## GeS, sheet
PBE results
min. optical phonon freq. at Γ (imag. as negative): 86.91 1/cm

## zincite (zinc(II) oxide), -1.6% biaxial strain in the (0001) plane
Tersoff (force field) results
min. optical phonon freq. at Γ (imag. as negative): -35.89 1/cm

## Mo2 Nb1 Ni1 (Fm$\bar{3}$m, #225)
MACE-MPA-0 (machine-learned potential) results
min. optical phonon freq. at Γ (imag. as negative): 104.4 1/cm

## Ga4 Na1 (I4/mmm, #139), -2.4% biaxial strain in the (001) plane
PBEsol results
min. optical phonon freq. at Γ (imag. as negative): 64.87 1/cm

## cubic perovskite GeTiO$_{3}$
PBE results
min. optical phonon freq. at Γ (imag. as negative): -237.9 1/cm

## Al5 B1 N6 (R32, #155)
PBE results
min. optical phonon freq. at Γ (imag. as negative): -277.1 1/cm
ε$_{∞}$ (isotropic average): 4.905
isotropically averaged refractive index n(λ → ∞): 2.215
optical anisotropy Δn (n$_{e}$ − n$_{o}$): 0.123

## O5 Sb1 Ta1 (C2/m, #12)
PBE results
min. optical phonon freq. at Γ (imag. as negative): -28.24 1/cm

## aluminum nitride (AlN), freestanding sheet, +0.8% biaxial strain in its plane
PBE results
min. optical phonon freq. at Γ (imag. as negative): 413.8 1/cm

## Ge1 N4 Sn2 (Pm, #6)
MACE-MPA-0 (machine-learned potential) results
min. optical phonon freq. at Γ (imag. as negative): 64.29 1/cm

## NbTa2C3 (P-3m1)
MACE-MPA-0 (machine-learned potential) results
min. optical phonon freq. at Γ (imag. as negative): 89.77 1/cm

## Cu2CdTiS4 (I-42m)
PBEsol results
min. optical phonon freq. at Γ (imag. as negative): 58.59 1/cm

## Co2 Ti1 W1 (P4/mmm, #123)
PET-OMat-S (machine-learned potential) results
min. optical phonon freq. at Γ (imag. as negative): 132.2 1/cm

## B2 NiAl (Pm-3m), +0.5% biaxial strain in the (001) plane
PBE results
min. optical phonon freq. at Γ (imag. as negative): 288.0 1/cm

## Ge2 Na1 Zn2 (I4/mmm, #139), -2% uniaxial strain along [001]
MACE-MPA-0 (machine-learned potential) results
min. optical phonon freq. at Γ (imag. as negative): -25.04 1/cm

## Ge1 O2 Sn1 (P4/nmm, #129), +3% biaxial strain in the (001) plane
rev-vdW-DF2 results
min. optical phonon freq. at Γ (imag. as negative): -123.6 1/cm

## tungsten(VI) oxide (WO$_{3}$) (Pm$\bar{3}$m, #221)
PBE results
min. optical phonon freq. at Γ (imag. as negative): -289.0 1/cm